Computed values

Within PW91, spinel MgGa2O4 (Fd-3m) is found to have a computed energy gap of 3.12 eV.
Within DFT-PBEsol, AgFeNiAl (F-43m) is found to have a computed energy gap of 0.00 eV.
Within DFT-PBE, Na3Ag2Cl5 (C2/m) is found to have an average volume per atom of 22.6 Å³ per atom.
ZnCuHf$_{2}$Si$_{4}$ (P$\bar{4}$m2, No. 115) was studied in DFT-PBEsol, where its length of lattice vector a equals 3.662 angstrom, its lattice parameter c equals 8.936 angstrom, its mass per unit volume equals 8.289 g cm⁻³ and its mean nearest-neighbour distance equals 2.559 angstrom.
Ni$_{3}$Sb$_{2}$PCl (C2, No. 5) (-1% axial strain in the [001] direction) was studied in DFT-PBEsol, where its DOS within ~0.4 eV of E$_{F}$ equals 0.523 states/eV per atom, its strain-induced change in total energy equals 0.366 meV per atom and its uniaxial stress (tension positive) equals -0.701 GPa.
Au$_{2}$Rb$_{2}$I$_{5}$Cl (Cm, No. 8) was studied in DFT (LDA) (remark: doubtful), where its hole eff. mass (directional harmonic avg.) equals 0.367 mₑ.
TaLaMg$_{2}$O$_{6}$ (C2/m, No. 12) was studied in DFT-PBE, where its computed min. direct gap equals 3.272 eV.
MnBiTe3 (C2/m) was studied in rev-vdW-DF2 (remark: doubtful), where its DOS within ~0.2 eV of E$_{F}$ equals 0.268 states/eV per atom.
Within DFT (LDA), GeBi$_{4}$Te$_{7}$ (P$\bar{3}$m1, No. 164) (+3% biaxial strain parallel to (0001)) (remark: doubtful: the gap is so narrow that the bands may be inverted) is found to have a hole eff. mass (directional harmonic avg.) of 0.076 mₑ.
Within MACE-MPA-0 (machine-learned potential), ordered Ta$_{0.125}$Nb$_{0.875}$P (Fmm2, No. 42) is found to have a lowest optical phonon frequency at Γ (imaginary shown as negative) of 90.81 cm-1.
Within r²SCAN+rVV10, wurtzite BAs (P63mc) is found to have a relative energy vs. the sphalerite-type polymorph of 11.61 meV per atom.
GaAl7N8 (Cm) was studied in DFT-PBEsol, where its computed min. direct gap equals 3.761 eV.